We ran r2SCAN+rVV10 on FO<sub>2</sub>Ta (P4/mmm, #123) (remark: without LO-TO splitting) and found that its top zone-centre optical mode is 539 cm-1.